Calculated properties

Compound & Space group & Theory & Theoretical band gap [eV] \\
\hline
monoclinic Bi2O10Te3 & C2/c, monoclinic & PBEsol & 2.32 \\